DFT results

formula  symmetry  functional  result
tetragonal Ni₁₂RhGe₃  #123  DFT-r2SCAN  spontaneous magnetization 0.33 T; DOS spin polarization at EF -57 %
Ni2Rh4Cu3  C2/m  DFT-r2SCAN  spontaneous magnetization 0.57 T; DOS spin polarization at EF -33 %
rhombohedral La₂ZnFeO₆  #148  r2SCAN+U  spontaneous magnetization 0.39 T; DOS spin polarization at EF 100 %
Ni2SeS  I-42d  DFT-r2SCAN  spontaneous magnetization 0.094 T; DOS spin polarization at EF -5 %
In2NpBr4Cl2  C2/m  r2SCAN+rVV10  spontaneous magnetization 0.12 T
tetragonal VMnRh₂  #123  DFT-r2SCAN  spontaneous magnetization 0.55 T; DOS spin polarization at EF -7 %
CoVTe4  Pmn21  r2SCAN+rVV10  spontaneous magnetization 0.077 T; DOS spin polarization at EF 14 %
rhombohedral Ag₆SbF₁₂  #148  DFT-r2SCAN  spontaneous magnetization 0.039 T; DOS spin polarization at EF -91 %